{"formula": "diamond cubic elemental silicon", "case": "complex formed by substitutional antimony and substitutional gold, charge -1, spin 1/2, about Cs symmetry, nucleus: Sb with 3 Si at 2.53 Å and 1 Au at 2.64 Å, part of the defect, 2.64 Å from the atom with the most spin", "xc": "r²SCAN on HSE06 geometries", "quadrupole coupling eQVzz/h of ¹²¹Sb [MHz]": 261, "net spin on the atom (in its Voronoi cell) [electrons]": 0.004}